DFT results

HSE06 (partly with r2SCAN force constants) + T-matrix and Boltzmann transport run on 4H-silicon carbide, vanadium-for-silicon substitution, 4H, Si(k) site, charge state -1, 2 unpaired electrons, free-carrier scattering neglected, defect concentration 1 × 10²⁰ cm⁻³, directionally averaged (remark: the same calculation in r2SCAN missed its lab check on dopants that give free carriers; leaves out scattering by the defect's spin or reorientation; from a small supercell, whose images affect the defect strongly) finished: lattice thermal conductivity at 300 K with defect scattering from the mass difference only = 332 W m-1 K-1